Simulation summary

the first transition state in the aqueous cleavage of the Sn-O bond of Sn(OH)3-OSn(OH)2CH3 (a cluster model of a tin-oxo resist) by HF2⁻, 3 further explicit waters, etchant at 1 mol/L, a path on which the metal first binds the new group; at this point: Sn-F forms by B3LYP-D4/C-PCM -> tin–oxygen separation along the bond to the leaving group 2.144 angstrom, abs(ν_imag) 86 cm⁻¹, length of the forming Sn–F bond 3.016 angstrom, attack angle relative to the bond to the leaving group 72 °
TS2 (SnF3-OSn(OH)3 + HCl, Sn–O cleavage, SnO2 cluster model, aq.), 3 further explicit waters, etchant at 1 mol/L, its parts already together, a path on which the metal first binds the new group; at this point: Sn-O breaks by B3LYP-D4/C-PCM -> tin–oxygen separation along the bond to the leaving group 3.399 angstrom, abs(ν_imag) 62 cm⁻¹